TiSnF6 (R-3), (11-26) surface by DFT (r2SCAN) -> ionization potential 7.47 eV